Calculated properties

1. amorphous InGaZnO₄ with a low mass density of 5.24 g cm⁻³, O atom (bonded to 1 In and 2 Ga; 3.26 Å from the defect) at an O vacancy (charge +2; the missing O was bonded to 2 Ga and 2 Zn; nearest metals Zn at 1.8 Å, Zn at 2.5 Å, Ga at 2.5 Å, Ga at 2.6 Å and Zn at 3.5 Å): DFT (r2SCAN) (remark: such values missed their lab check; a learned potential made the glass; includes a lasting rearrangement of the glass) NQCC C_Q for ¹⁷O 5.49 MHz, η (EFG) 0.17
2. AlClF₂* → AlClF* + F* on the Al-terminated RuAl(100) surface: optB88-vdW//rev-vdW-DF2 (remark: the same calculation in rev-vdW-DF2 missed its lab check) forward barrier Ea,fwd, referenced to the adsorbed reactant 1.11 eV, apparent activation energy relative to the gas-phase reactant -1.74 eV
3. Cl₂ on O-precovered Ru(0001) (quarter monolayer, hcp hollows, 2×2 periodicity), adsorbed as the whole molecule, 0.99 per square nanometre: r2SCAN+rVV10 (remark: a lower site may have been missed; at best metastable, as a reacted form is lower in r2SCAN+rVV10) shortest adsorbate-surface Cl(ads)···O(surf) contact (non-bonded) 2.57 Å, largest-magnitude change in Cl-Cl bond length on adsorption (signed) 0.020 Å
4. gas-phase dissociative ionization e⁻ + Zr(MeCp)(OMe) → Zr(OMe) + MeCp⁺ + 2 e⁻: PBE0-D3(BJ)//ωB97X-D3(BJ) (remark: not checked against measurements; a ground state's spin is unsure) reaction threshold energy from thermochemistry at 0 K 12.49 eV
5. Me-amd ligand loss from AlH(Me-amd)* to give AlH* and Me-amd* on the (111) surface of rhodium, Me-amd: N,N'-dimethylacetamidinate: RPBE//rev-vdW-DF2 (remark: this method puts whole depositions too far uphill) ΔE_rxn (species adsorbed separately) 1.35 eV
6. bare Mo(110), reaction [C6H5N]H* + Mo(NtBu)2(NMe2)2 → [C6H5N]Mo(NtBu)2(NMe2)* + HNMe2 (Mo(NtBu)2(NMe2)2 = bis(tert-butylimido)bis(dimethylamido)molybdenum) at a full inhibitor layer of aniline (bound by aniline → C6H6N* + ½ H2; 2.6 per nm²), 1.54 nm² cell, gas at 10 Pa: transition-state theory on r2SCAN+rVV10 (remark: not checked against measurements; from a constrained structure, not a true saddle; with estimated vibrations) log₁₀ of the net reaction rate per surface site (s⁻¹) at 150 °C, side reactions ignored -13.3, log₁₀ of the net reaction rate per surface site (s⁻¹) at 250 °C, side reactions ignored -12.0, log₁₀ of the net reaction rate per surface site (s⁻¹) at 350 °C, side reactions ignored -11.0
7. zinc(II) oxide, Er atom occupying a Zn lattice site, net charge +1 per defect, number density 1 x 10^20/cm^3, scattering by free charge carriers excluded: PBEsol (partly with r2SCAN force constants) + T-matrix and Boltzmann transport (remark: the same calculation in r2SCAN missed its lab check on dopants that give free carriers; the defect's scattering is probably a little low) κL (⊥ c, 300 K) 25.8 W/m-K, lattice thermal conductivity along the c axis at 300 K 26.8 W/m-K
8. polar orthorhombic (Pca21) ZrO2 with Sc on 6.25% of the cation sites and compensating vacancies on 1.56% of the O sites, stress-free, one quasi-random Zr30Sc2O63 cell: hybrid DFT (HSE06) (remark: not checked against measurements) B_VRH 205 GPa, Hill shear modulus, GH 102 GPa
9. lithium metal [Im3̄m], r2SCAN lattice parameters and atomic positions: PBEsol + Boltzmann transport with a constant mean free path (remark: the same calculation in r2SCAN missed its lab check) apparent carrier density 1/(e·abs(⟨RH⟩)) at 295 K 4.76 ×10²² cm⁻³, Hall mobility per nanometre of carrier mean free path (T = 295 K) 1.36 cm²/Vs
10. antiferroelectric PZO, Ba atom occupying a Zr lattice site: DFT (r2SCAN) (remark: this charge state isn't settled) d_min(Ba–O), q = +4 2.50 Å, displacement of Ba from the lattice site in charge state +4 0.37 Å, d_min(Ba–O), q = +2 2.50 Å, displacement of Ba from the lattice site in charge state +2 0.40 Å, d_min(Ba–O), q = 0 2.49 Å, displacement of Ba from the lattice site in charge state 0 0.44 Å
11. wurtzite-type BeO with zinc substituted on 33.3% of the cation sites, zero stress, one Be₃₂Zn₁₆O₄₈ special quasirandom structure (SQS), single-domain: r2SCAN+rVV10 (remark: not checked against measurements) d33 2.9 pm/V, d31 -1.6 pm/V, d15 -2.8 pm/V, effective piezoelectric coefficient d33,f of a clamped film along c 1.92 pm/V
12. sinoite (disilicon dinitride oxide), H at an interstitial site, net magnetization 1 μB (q = 0), 0 μB (q = -1): DD-r2SCAN + one-dimensional multiphonon theory with HSE06 coupling (remark: one charge is never the lowest (negative U); one vibration describes it poorly; depends on where the coupling is taken; such values missed their lab check badly, and real capture can be far faster) direct NMP electron capture cross section, 300 K, charge state 0 4.7e-19 cm²
13. clean (001)-oriented C54 TiSi₂ surface, O atom (bonded to N, and to Ti of the surface) of intact adsorbed NO, coverage = 0.64/nm2: r2SCAN on r2SCAN+rVV10 geometries (remark: the thin slab distorts; the surface is metastable, as it has a lower form; at best metastable, as a reacted form is lower) Q_Bader of O (ground state) -0.67 e, Bader charge of O with the core hole (hole charge included) -0.46 e, number of electrons gained by the adsorbate on core-hole formation from Bader analysis, which overestimates the charge transfer 0.70
14. CHNH adsorbed on Al-terminated Al3Ta(110): rev-vdW-DF2 (remark: this method missed its lab check) ΔEf (vs. CH₄(g), NH₃(g), H₂(g)) 1.45 eV
15. N dangling bond bonded to three Ga in the HfO₂/GaN(0001) interfacial region, 1.1 Å into the GaN from interface 2, the N face, (000-1), of GaN against HfO2, total charge 0, reaction: N• + H2 → N-H + H: DFT (r2SCAN) (remark: one path at one site in one model; the released atom ends up bonded, not free; not checked against measurements) ETS − EFS 0.96 eV
16. gas-phase reaction Al(iPr-amd)(CH3)2 → Al(CH3)3 + CH3CH(CH3)NCNCH(CH3)CH3, iPr-amd: N,N'-diisopropylacetamidinate: CCSD(T)//PBE0-D3(BJ) (remark: not checked against measurements) enthalpy of reaction at 298 K 272.5 kJ/mol
17. water-solvated [Ti(C₃H₆NO₃)(OH)₃(H₂O)] complex, distorted octahedral, singlet, ligand bound by 1 amine N and 1 carboxyl O, protonated at alcohol O; ligand, in any protonation state: L-serinate: B3LYP-D4/C-PCM with no outer waters Ti–O_carboxyl bond distance 2.023 Å, Ti–N_amine bond distance 2.256 Å, minimum Ti–OH bond distance 1.842 Å, length of the longest titanium–hydroxide bond 1.853 Å, bond length R(Ti–OH₂) 2.251 Å
18. free-standing rutile (P42/mnm) TiO₂(110) slab with 4 cation layers, 2×1 surface supercell (38 Å²), each surface carrying 2 substitutional NH on O sites: r2SCAN on r2SCAN+rVV10 geometries (remark: not checked against measurements; sensitive to the arrangement of H) absolute vacuum-level difference between the two surfaces 0.00 eV
19. Sb(SH)₂⁻ + SH channel of dissociative attachment to Sb(SH)₃ in the gas phase: PBE0-D3(BJ)//ωB97X-D3(BJ) (remark: not checked against measurements) reaction threshold energy from thermochemistry at 0 K 0.76 eV
20. gas-phase ion-pair formation e⁻ + SnMe3(iPr) → SnMe2(iPr)⁺ + CH3⁻ + e⁻: PBE0-D3(BJ)//ωB97X-D3(BJ) (remark: not checked against measurements) reaction threshold energy from thermochemistry at 0 K 9.13 eV
21. CH₃CH* → CH₃* + CH* on Si-terminated Mo₃Si(110): rev-vdW-DF2 TS bond distance of the cleaving C–C bond 2.10 Å, abs(ν_imag) at the TS, rigid slab 449 cm⁻¹, total net Bader charge of the adsorbed species in the TS geometry -1.20 e, ZPE correction to Ea,fwd -0.09 eV
22. unpassivated, adsorbate-free Si(001) surface, 2×1, reaction Ge2H6(g) → Ge2H5* + H* (dissociative adsorption; Ge2H5 goes to the Ge atom and H to the Si atom) at neighbouring atoms of two dimers in one row (bare Si and bare Ge), A = 2.36 nm² per surface cell: r2SCAN+rVV10 (remark: not checked against measurements) adsorption energy before reaction (negative if bound) -0.70 eV, E_rxn (product vs. separated reactants) -2.14 eV
23. [Mn(H₂O)₆]3+ + F- = [MnF(H₂O)₅]2+ + H₂O (aqueous): r2SCAN-D4/SMD//B3LYP-D4 with 12 explicit outer waters (remark: the same calculation in ωB97M-V/SMD missed its lab check; the method's mean absolute error on like measurements is 1.9 log units) log10 of the association constant at 25 °C 4.9
24. beta-silicon nitride [P6₃/m], Zr atom occupying a Si lattice site, net magnetization 0 μB (q = 0), 1 μB (q = -1): DFT (r2SCAN) (remark: such barriers missed their lab check, and real ones can be far lower) classical barrier for electron capture at charge state 0 (configuration-coordinate diagram) 0.06 eV, activation barrier for capture of an electron at charge 0, Marcus model 0.02 eV, classical hole capture barrier at charge -1 from the configuration coordinate diagram 2.36 eV